Calculated properties

[LDA] CuSc2O (R3m), (0001) plane strained biaxially by +3%, remaining dimensions unchanged: density of electronic states g(E) within roughly 0.2 eV on either side of the Fermi level = 0.787 states/eV per atom, average v_F = 2.307 10⁵ m/s, strain-induced change in total energy = 20.86 meV/atom, average in-plane stress (tensile positive) = 7.623 GPa